Simulation summary

Compound	Case	Method	Remark	Lowest harmonic frequency in the band [cm^-1]	Highest harmonic frequency in the band [cm^-1]
amorphous SiO2 with 4.1 OH per nm²	band of the rock of CH3 bonded to O (2 modes per cell) at the reacting site after the step O-H* + SiMe3(OMe) → O-SiMe2(OMe)* + CH4, 1.5 nm² cell	r²SCAN+rVV10	such values missed their lab check in r2SCAN+rVV10; one small patch, and a learned potential made the glass; the product may have lower forms	1172	1198